DFT results

| compound | space group | theory | result |
|---|---|---|---|
| C28H24N8O10Zn | P-1 | r²SCAN+rVV10 | mean Bader effective charge QB of Zn 1.37 e; mean Bader effective charge QB of C 0.52 e; mean Bader effective charge QB of O -1.26 e; mean Bader effective charge QB of N -1.32 e; mean Bader effective charge QB of H 0.31 e |
| CaAg2ZrF8 | Pmmm | r2SCAN meta-GGA | mean Bader effective charge QB of Ag 0.82 e; mean Bader effective charge QB of Ca 1.71 e; mean Bader effective charge QB of Zr 2.90 e; mean Bader effective charge QB of F -0.78 e |
| Sr2AgN | R-3m | r²SCAN+rVV10 | mean Bader effective charge QB of Sr 1.36 e; mean Bader effective charge QB of Ag -0.78 e; mean Bader effective charge QB of N -1.94 e |
| Tl5Sn3Br12 | P-62m | r²SCAN+rVV10 | mean Bader effective charge QB of Tl 0.69 e; mean Bader effective charge QB of Sn 1.26 e; mean Bader effective charge QB of Br -0.60 e |
| Sc4Ru2CuZn | R-3m | r2SCAN meta-GGA | mean Bader effective charge QB of Sc 1.49 e; mean Bader effective charge QB of Ru -1.99 e; mean Bader effective charge QB of Cu -1.09 e; mean Bader effective charge QB of Zn -0.87 e |
| Co3RhPt4 | Pmma | r2SCAN meta-GGA | mean Bader effective charge QB of Co 0.61 e; mean Bader effective charge QB of Rh 0.09 e; mean Bader effective charge QB of Pt -0.48 e |
| K2CaYbBi2 | P-4m2 | r²SCAN+rVV10 | mean Bader effective charge QB of K 0.76 e; mean Bader effective charge QB of Ca 1.34 e; mean Bader effective charge QB of Yb 1.21 e; mean Bader effective charge QB of Bi -2.03 e |
| YCuP2 | Fmm2 | r2SCAN meta-GGA | mean Bader effective charge QB of Y 1.79 e; mean Bader effective charge QB of Cu 0.18 e; mean Bader effective charge QB of P -0.98 e |
| Rb2Sn2(NH3) | P21/c | r²SCAN+rVV10 | mean Bader effective charge QB of Rb 0.76 e; mean Bader effective charge QB of Sn -0.69 e; mean Bader effective charge QB of N -1.23 e; mean Bader effective charge QB of H 0.36 e |
| Ba2Pt3Ge5 | Ibam | r2SCAN meta-GGA | mean Bader effective charge QB of Ba 1.27 e; mean Bader effective charge QB of Pt -1.01 e; mean Bader effective charge QB of Ge 0.10 e |
| BaLa5Te6 | C2/m | r²SCAN+rVV10 | mean Bader effective charge QB of Ba 1.24 e; mean Bader effective charge QB of La 1.52 e; mean Bader effective charge QB of Te -1.47 e |
| Bi7Sb3 | R3m | r²SCAN+rVV10 | mean Bader effective charge QB of Bi 0.07 e; mean Bader effective charge QB of Sb -0.16 e |
| Hf2ZrNi4Bi2Sb2 | I-42m | r2SCAN meta-GGA | mean Bader effective charge QB of Hf 1.60 e; mean Bader effective charge QB of Zr 1.53 e; mean Bader effective charge QB of Ni -0.76 e; mean Bader effective charge QB of Bi -0.46 e; mean Bader effective charge QB of Sb -0.38 e |
| Pd3Pt3Al2 | Pmmm | r2SCAN meta-GGA | mean Bader effective charge QB of Pd -0.39 e; mean Bader effective charge QB of Pt -0.94 e; mean Bader effective charge QB of Al 2.00 e |
| full-Heusler MgPd2Sb | - | r2SCAN meta-GGA | mean Bader effective charge QB of Mg 1.62 e; mean Bader effective charge QB of Pd -0.82 e; mean Bader effective charge QB of Sb 0.03 e |
| Hf6BAs2 | P-62m | r2SCAN meta-GGA | mean Bader effective charge QB of Hf 0.95 e; mean Bader effective charge QB of B -1.93 e; mean Bader effective charge QB of As -1.87 e |